Calculated properties

We ran r2SCAN meta-GGA on cubic BiCs$_2$F$_6$ (space group Fm$\bar{3}$m, No. 225) and found that its DOS effective mass m$_d$* of the conduction band is 5.0 m_e, its conduction band effective density of states N$_c$ at room temperature is 2.8e+20 cm⁻³, its m$_h$* is 9.8 m_e, its density-of-states mass m$_d$* for holes is 8.4 m_e and its N$_v$ at room temperature is 6.1e+20 cm⁻³.
When Li2NiAlO4 (space group P2/m) is calculated with r²SCAN+U, the DOS effective mass m$_d$* of the conduction band is 6.3 m_e, the conduction band effective density of states N$_c$ at room temperature is 4e+20 cm⁻³, the energy offset of the next same-spin conduction band is 0.03 eV, the m$_h$* is 8.3 m_e, the density-of-states mass m$_d$* for holes is 9.7 m_e and the N$_v$ at room temperature is 7.6e+20 cm⁻³.
When trigonal BiKCsF$_6$ (space group P$\bar{3}$1c, No. 163) is calculated with r2SCAN meta-GGA, the DOS effective mass m$_d$* of the conduction band is 12 m_e, the conduction band effective density of states N$_c$ at room temperature is 1e+21 cm⁻³, the energy offset of the next same-spin conduction band is 0.00 eV, the density-of-states mass m$_d$* for holes is 21 m_e and the N$_v$ at room temperature is 2.4e+21 cm⁻³.
We ran r2SCAN meta-GGA on orthorhombic SrF$_3$ (space group Cmcm, No. 63) and found that its DOS effective mass m$_d$* of the conduction band is 9.3 m_e, its conduction band effective density of states N$_c$ at room temperature is 7.2e+20 cm⁻³, its energy offset of the next same-spin conduction band is 0.04 eV, its m$_h$* is 8.8 m_e, its density-of-states mass m$_d$* for holes is 13 m_e and its N$_v$ at room temperature is 1.1e+21 cm⁻³.
We ran r2SCAN meta-GGA on monoclinic UK$_5$O$_6$ (space group C2/m, No. 12) and found that its DOS effective mass m$_d$* of the conduction band is 20 m_e, its conduction band effective density of states N$_c$ at room temperature is 2.2e+21 cm⁻³, its m$_h$* is 33 m_e, its density-of-states mass m$_d$* for holes is 16 m_e and its N$_v$ at room temperature is 1.6e+21 cm⁻³.
When Rb6I5 (space group C2/m) is calculated with r²SCAN+rVV10, the DOS effective mass m$_d$* of the conduction band is 2.7 m_e, the conduction band effective density of states N$_c$ at room temperature is 1.1e+20 cm⁻³, the energy offset of the next same-spin conduction band is 0.76 eV, the m$_h$* is 3.3 m_e, the density-of-states mass m$_d$* for holes is 3.3 m_e and the N$_v$ at room temperature is 1.5e+20 cm⁻³.